Computed values

- PbCoMnZr (#216): GGA-PBEsol (remark: not the ground state; doubtful: the cells may be in different spin or electronic states, so their differences needn't come from the stated change) magnetic moment 0.91 Bohr magnetons per atom
- Al₅Co₆Ge (#65): GGA-PBEsol magnetic moment 0.12 Bohr magnetons per atom